* NbOF (Pnma): DFT (r2SCAN) mass density 5.60 g/cm3, formation energy ΔE$_{cp}$ relative to the most competing phases 271 meV per atom, E$_{coh}$ 5.96 eV atom⁻¹